Calculations on a shorted capacitor of polar (Pca21) HfO2 (111) between Ru(0001) electrodes (6 cation planes thick, hcp Ru strained to fit the film, abrupt single-domain model, polarization counted from cubic fluorite, with 1 O removed for each outermost cation at its top interface, polarized toward the top interface) with r2SCAN+rVV10 (remark: the same calculation in HSE06 missed its lab check) yield a Φ$_{n}$ (P pointing away from the interface) of 1.97 eV, an n-type Schottky barrier with polarisation pointing towards the interface of 1.59 eV, an E$_{F}$ − E$_{V}$ at the interface that the polarisation points away from of 2.93 eV and a hole Schottky barrier height with polarization pointing toward the interface of 3.31 eV.
With RPBE on r2SCAN+rVV10 geometries, we obtain for tetragonal (P4mm) BaTiO$_{3}$(001) sandwiched between short-circuited Al(001) electrodes (16 cation planes thick, ending in TiO2 below and BaO above, fcc Al strained to fit the film, started as one domain, polarized toward the top interface, polarity named as it started) (remark: the same calculation in HSE06 missed its lab check; the film split into two opposed domains, so its polarization and field are only means; an electrode reconstructed; carriers spilled into the film in r2SCAN+rVV10, so barriers and fields reflect a pinned band edge, not the interface; rough, as the potential in the film isn't linear) a Φ$_{n}$ (P pointing away from the interface) of -0.21 eV, an n-type Schottky barrier with polarisation pointing towards the interface of -0.59 eV, an E$_{F}$ − E$_{V}$ at the interface that the polarisation points away from of 2.04 eV and a hole Schottky barrier height with polarization pointing toward the interface of 2.42 eV.
Calculations on (001)-oriented tetragonal P4mm PbTiO$_{3}$ sandwiched between a SrO-terminated SrRuO$_{3}$(001) bottom electrode and a SrO-terminated SrMoO$_{3}$(001) top electrode, electrodes shorted (17 cation planes thick, ending in TiO2, cubic perovskite SrRuO3 and cubic perovskite SrMoO3 strained to fit the film, abrupt single-domain model, polarized away from the top interface, reached by spontaneous reversal from the opposite polarity) with HSE06 band edges on the r2SCAN+rVV10 line-up (remark: this method missed its lab check; carriers spilled into the film in r2SCAN+rVV10, so barriers and fields reflect a pinned band edge, not the interface) yield a Φ$_{n}$ (P pointing away from the interface) of 1.23 eV, an n-type Schottky barrier with polarisation pointing towards the interface of 0.15 eV, an E$_{F}$ − E$_{V}$ at the interface that the polarisation points away from of 1.64 eV and a hole Schottky barrier height with polarization pointing toward the interface of 2.73 eV.
With TASK on r2SCAN+rVV10 geometries, we obtain for a shorted metal-ferroelectric-metal structure of Pca2_1 Hf$_{0.5}$Zr$_{0.5}$O$_{2}$(001) with W(110) as top and bottom electrodes (8-cation-plane ordered-alloy film, bcc W electrodes strained to the film's in-plane lattice, abrupt monodomain model, P referenced to cubic fluorite, top electrode's interfacial plane replaced by Mo, polarization directed away from the top interface) (remark: the same calculation in HSE06 missed its lab check) a Φ$_{n}$ (P pointing away from the interface) of 1.95 eV, an n-type Schottky barrier with polarisation pointing towards the interface of 2.40 eV, an E$_{F}$ − E$_{V}$ at the interface that the polarisation points away from of 3.40 eV and a hole Schottky barrier height with polarization pointing toward the interface of 2.95 eV.
With PBEsol on r2SCAN+rVV10 geometries, we obtain for a shorted capacitor of polar (Pca21) Hf0.5Zr0.5O2 (001) between Ta-ended TaN(111) electrodes (8 cation planes thick, ordered alloy, rock-salt TaN strained to fit the film, abrupt single-domain model, polarization counted from cubic fluorite, with 1/2 O added for each outermost cation at its top interface, polarized toward the top interface) (remark: the same calculation in HSE06 missed its lab check; an electrode reconstructed) a Φ$_{n}$ (P pointing away from the interface) of 0.84 eV, an n-type Schottky barrier with polarisation pointing towards the interface of 0.94 eV, an E$_{F}$ − E$_{V}$ at the interface that the polarisation points away from of 3.22 eV and a hole Schottky barrier height with polarization pointing toward the interface of 3.11 eV.
Calculations on a shorted capacitor of tetragonal (P4mm) PbTiO3 (001) between Au(001) electrodes (17 cation planes thick, ending in PbO, fcc Au strained to fit the film, abrupt single-domain model) with PBEsol with a finer k-mesh on r2SCAN+rVV10 geometries (remark: the same calculation in HSE06 missed its lab check; the electrode is strained by up to 5.7%) yield a Φ$_{n}$ (P pointing away from the interface) of 1.36 eV, an n-type Schottky barrier with polarisation pointing towards the interface of 0.30 eV, an E$_{F}$ − E$_{V}$ at the interface that the polarisation points away from of 0.27 eV and a hole Schottky barrier height with polarization pointing toward the interface of 1.33 eV.
Calculations on a short-circuited RuAl(110)/Hf$_{0.5}$Zr$_{0.5}$O$_{2}$(001)/RuAl(110) capacitor with a ferroelectric Pca2_1 film (8 cation planes thick, ordered alloy, CsCl-type RuAl strained to fit the film, abrupt single-domain model, polarization counted from cubic fluorite, with 1 O added for each outermost cation at its top interface, polarized away from the top interface) with HSE06 band edges on the r2SCAN+rVV10 line-up (remark: this method missed its lab check; an electrode reconstructed) yield a Φ$_{n}$ (P pointing away from the interface) of 2.11 eV, an n-type Schottky barrier with polarisation pointing towards the interface of 2.17 eV, an E$_{F}$ − E$_{V}$ at the interface that the polarisation points away from of 3.67 eV and a hole Schottky barrier height with polarization pointing toward the interface of 3.61 eV.
Calculations on a shorted metal-ferroelectric-metal structure of Pca2_1 HfO$_{2}$(001) with Zr(0001) as top and bottom electrodes (single-domain film of 8 cation planes, atomically sharp contacts to hcp zirconium strained to match it, polarization with respect to the cubic fluorite phase) with TASK on r2SCAN+rVV10 geometries (remark: the same calculation in HSE06 missed its lab check; the electrode is strained by up to 7.1%; an electrode reconstructed) yield a Φ$_{n}$ (P pointing away from the interface) of 1.46 eV, an n-type Schottky barrier with polarisation pointing towards the interface of 1.64 eV, an E$_{F}$ − E$_{V}$ at the interface that the polarisation points away from of 4.38 eV and a hole Schottky barrier height with polarization pointing toward the interface of 4.19 eV.
With PBEsol with a finer k-mesh on r2SCAN+rVV10 geometries, we obtain for a shorted capacitor of polar (Pca21) Hf0.5Zr0.5O2 (111) between Pt(111) electrodes (6 cation planes thick, ordered alloy, fcc Pt strained to fit the film, abrupt single-domain model, polarization counted from cubic fluorite, with La in place of all the outermost cations and 1/2 O removed for each outermost cation at its top interface, polarized toward the top interface) (remark: the same calculation in HSE06 missed its lab check; an electrode reconstructed) a Φ$_{n}$ (P pointing away from the interface) of 2.14 eV, an n-type Schottky barrier with polarisation pointing towards the interface of 2.68 eV, an E$_{F}$ − E$_{V}$ at the interface that the polarisation points away from of 1.84 eV and a hole Schottky barrier height with polarization pointing toward the interface of 1.30 eV.
With RPBE on r2SCAN+rVV10 geometries, we obtain for a Pca21 ZrO$_{2}$(001) capacitor with SrO-terminated SrVO$_{3}$(001) electrodes under short-circuit boundary conditions (8 cation layers thick, cubic perovskite SrVO$_{3}$ electrodes strained to the film, abrupt single-domain model, P relative to cubic fluorite) (remark: the same calculation in HSE06 missed its lab check; the electrode is strained by up to 6.3%; sensitive to spin) a Φ$_{n}$ (P pointing away from the interface) of 1.25 eV, an n-type Schottky barrier with polarisation pointing towards the interface of 1.85 eV, an E$_{F}$ − E$_{V}$ at the interface that the polarisation points away from of 2.69 eV and a hole Schottky barrier height with polarization pointing toward the interface of 2.09 eV.
Calculations on a shorted capacitor of tetragonal (P4mm) PbZr0.5Ti0.5O3 (001) between Au(001) electrodes (17 cation planes thick, ending in PbO, ordered alloy, fcc Au strained to fit the film, abrupt single-domain model) with RPBE on r2SCAN+rVV10 geometries (remark: the same calculation in HSE06 missed its lab check) yield a Φ$_{n}$ (P pointing away from the interface) of 1.99 eV, an n-type Schottky barrier with polarisation pointing towards the interface of 0.86 eV, an E$_{F}$ − E$_{V}$ at the interface that the polarisation points away from of 0.52 eV and a hole Schottky barrier height with polarization pointing toward the interface of 1.65 eV.
With PBEsol on r2SCAN+rVV10 geometries, we obtain for a polar o-phase (Pca21) ZrO$_{2}$ (111) layer between two grounded V (111) contacts (6 cation layers thick, bcc V strained to match the film, single domain with abrupt interfaces, polarization relative to cubic fluorite) (remark: the same calculation in HSE06 missed its lab check; an electrode reconstructed) a Φ$_{n}$ (P pointing away from the interface) of 0.71 eV, an n-type Schottky barrier with polarisation pointing towards the interface of 0.84 eV, an E$_{F}$ − E$_{V}$ at the interface that the polarisation points away from of 3.09 eV and a hole Schottky barrier height with polarization pointing toward the interface of 2.96 eV.